beta-lithium beryllium silicate by r2SCAN+rVV10 -> calculated band gap 6.89 eV
Sc6FeAs2 (P-62m) by PBEsol -> calculated band gap 0.00 eV
MgBa2Li6 (No. 12) by HSE06 -> calculated band gap 0.00 eV
alpha-germanium telluride (No. 160) by HSE06 -> calculated band gap 0.72 eV; vs experiment: optical gap = 0.8 eV (crystalline, approximate absorption edge, probably Burstein-shifted above the true gap)
yttrium(III) telluride (No. 70) by r2SCAN+rVV10 -> calculated band gap 0.88 eV
InZnAsTe (No. 160) by HSE06 -> calculated band gap 0.91 eV
lanthanum zinc pentaborate (No. 14) by HSE06 -> calculated band gap 7.18 eV
ZrPbO4 (No. 88) by r2SCAN+rVV10 -> calculated band gap 2.07 eV
ZrMgN2 (No. 141) by HSE06 -> calculated band gap 1.60 eV
SnZrSrBaO6 (No. 216) by HSE06 -> calculated band gap 6.09 eV
PbCs2Te2 (No. 72) by r2SCAN -> calculated band gap 1.95 eV
Sn2SrP2 (No. 166) by r2SCAN -> calculated band gap 0.00 eV